First-principles data

1. a-InGaZnO (In:Ga:Zn = 4:1:1), In atom (bonded to 5 O; to 6 O without the defect; 2.57 Å from the defect) at interstitial H (charge -1; as a hydroxyl; nearest metals In at 2.6 Å, In at 2.7 Å, In at 2.7 Å, In at 3.0 Å and In at 3.1 Å): DFT (r2SCAN) (remark: such values missed their lab check, which had only other elements; a learned potential made the glass; it may ionize in a larger cell; metals trap two of the electrons, and in HSE06 such forms are almost never as stable as charge +1) QCC C_Q for In-115 237 MHz, quadrupolar asymmetry 0.23
2. alpha-quartz SiO2, Ge–Mg complex (GeSi–MgSi), charge-state-specific ground-state geometry: hybrid DFT (HSE06) (remark: its two charges lie on unlike sites or axes; not checked against measurements) acceptor ionization energy (0/−1) 2.32 eV
3. Al2O3/GaN(0001) stack, Ga atom (bonded to 2 N at 1.92 to 1.95 Å and 2 O at 1.93 to 1.97 Å; 1.8 Å from the defect's centre; 0.9 Å into the GaN from the interface at the Ga face (0001) of GaN) at an N vacancy (charge +3; 1.5 Å into the GaN from the interface at the Ga face (0001) of GaN) in a stack: HSE06 ΔSCF (remark: atoms' shifts narrowly missed their lab check; one small model of the interface; the glass has partly ordered; includes a wider rearrangement of the stack; atoms move off their sites) shift in the gallium 2p core-electron binding energy from its mean inside the pristine GaN 1.96 eV
4. amorphous oxide of In and Zn in the atomic ratio 1:2, O atom (bonded to 1 In and 3 Zn; 3.54 Å from the defect) at interstitial H (charge +1; as a hydroxyl; nearest metals Zn at 2.4 Å, Zn at 2.5 Å, Zn at 2.6 Å, Zn at 2.7 Å and In at 2.7 Å): HSE06 on r²SCAN geometries (remark: such values missed their lab check; a learned potential made the glass) C_Q (e²qQ/h) of ¹⁷O -1.70 MHz
5. AlN(0001) surface with spectator H adatoms away from the reaction site, reaction NH3(g) + C2H5* → NH2* + C2H6(g) (exchange with a surface group; the molecule's H atom bonds to the surface group's C atom, and the rest of the molecule stays on the surface) at a surface Al atom, 0.75 ML H coverage, H on an adjacent Al, 1.00 nm² surface cell: r²SCAN+rVV10 ΔZPE‡ (transition state minus adsorbed state) -0.12 eV, ΔE_ZPE of the TS with respect to the separated reactants 0.01 eV, change in the pre-reaction adsorption energy on including ZPE 0.13 eV, ZPE correction to the reaction energy, separated reactants → separated products 0.09 eV
6. Si monovacancy in the vicinity of the Si0.75Ge0.25(110)/SiO2 interface with Si0.75Ge0.25 biaxially strained to the Si lattice parameter, 0.8 Å from interface 1 on the Si0.75Ge0.25 side, 1×O + 3×Si neighbours, εF at the Si0.75Ge0.25 VBM, vs. Si: HISS (remark: one site in one model; includes a wider rearrangement of the stack; not checked against measurements) E_form(q = +1) 2.30 eV, E_form(q = -1) 3.21 eV, E_form(q = -2) 4.79 eV
7. one In atom adsorbed on bare NiSi(010) (Pnma, b < a and b < c): r²SCAN+rVV10 (remark: probably depends on the cell's size; the thin slab distorts; the surface is metastable, as it has a lower form) adatom–Ni bond length (shortest) at the most stable site 2.64 Å, vertical distance above the outermost atom of the clean surface, at the minimum-energy site 1.46 Å, Bader charge at the preferred adsorption site 0.41 e, absolute Hirshfeld spin moment of the adatom at its most stable site 0.00 Bohr magnetons
8. HfO2 (Pca21), Si on Hf's site next to Ti on Hf's site, charge +1, spin 1/2, about C1 symmetry, nucleus: O with 3 Hf at 2.00 to 2.23 Å, 2.79 Å from the atom with the most spin: hybrid DFT (HSE06) (remark: a lower, rearranged state exists; the electron may be partly the host's own) smallest-magnitude principal value of the ¹⁷O hyperfine tensor -0.71 MHz, intermediate-magnitude principal value of the ¹⁷O hyperfine tensor -0.84 MHz, ¹⁷O HFC principal value Aii (greatest in magnitude) -19.0 MHz, core correction A1c to the ¹⁷O Fermi-contact hyperfine coupling 4.97 MHz
9. single Hf adatom on the Nb(110) surface: r²SCAN+rVV10 shortest distance to an Nb atom at the transition state of the lowest-barrier hop 2.60 Å, transition-state height above the clean surface's topmost atom, for the lowest-barrier hop 1.99 Å, Bader charge at the transition state for the most favourable hop 0.28 e, magnitude of the adatom's Hirshfeld spin moment at the transition state of the lowest-barrier hop 0.00 Bohr magnetons
10. HfZrO4 (#7), oxygen divacancy (VO–VO), O sites coordinated by 2 Hf + 1 Zr (mean bond 2.11 Å) and by 2 Hf + 2 Zr (mean bond 2.19 Å), magnetic moment 1 μB for q = +3 and 0 μB for q = +2, q = +3 in its metastable geometry: hybrid DFT (HSE06) (remark: one charge is never the lowest (negative U); the pair isn't bound at some charges; the host also self-traps holes; such values missed their lab check) luminescence band width at 0 K for capture of a hole by the defect with charge +2 0.49 eV
11. zinc-blende GaAs (F-43m), Si on As's site next to a vacancy of Ga, in its lowest form at each charge: DD-r²SCAN lowest principal value of the elastic dipole tensor for q = -2, EF = E_VBM (positive = expansive) -13.8 eV, intermediate principal value of the elastic dipole tensor (positive = expansive) for charge state -2, Fermi level at the VBM -2.4 eV, most positive principal value of the elastic dipole tensor for charge state -2, Fermi level pinned at the VBM (positive for an expansive defect) -2.4 eV
12. Si3≡Si• dangling bond near the Al2O3/Si(001) interface, 0.5 Å into the Si from interface 2, the lower (001) face of Si against Al2O3, total charge 0, reaction: among the atoms of Si• + HCl, a step that breaks O-H: hybrid DFT (HSE06) (remark: one path at one site in one model; a more direct path may be much lower; an end point may not be fully relaxed; more than one step, with one saddle converged; not checked against measurements) apparent reaction barrier measured from the isolated neutral dangling bond and gaseous HCl 0.84 eV
13. antipolar orthorhombic (Pbca) ZrO2 doped with 6.25 cat.% Mg, charge-compensated by oxygen vacancies on 3.12% of the O sites, epitaxial constraint: polar phase (001), biaxial strain 0%, orientation of lowest energy for this phase, 1 SQS, Zr30Mg2O62: DFT-PBEsol (remark: not checked against measurements) pseudocubic lattice parameter, shortest axis 5.056 Å, middle pseudocubic lattice parameter 5.079 Å, long-axis lattice parameter of the pseudocubic cell 5.228 Å
14. Mo2C (Pbcn), Zn on Mo's site: PBEsol on r²SCAN geometries (remark: not checked against measurements) heat of solution of zinc (references: bulk Zn and bulk Mo) 1.73 eV
15. gaseous Ga(OH)(Me-amd)2⁺, doublet, cation of: bis(N,N'-dimethylacetamidinato)(hydroxo)gallium: ωB97X-D3(BJ) maximum N-Ga-O angle 134 °
16. rutile MgF2 (#136), Cd dopant on a Mg site (CdMg): DD-RSH-CAM (remark: this charge state isn't settled) nearest-neighbor Cd-F distance (charge state -2) 2.46 Å, Δr(Cd) from the lattice site, q = -2 0.76 Å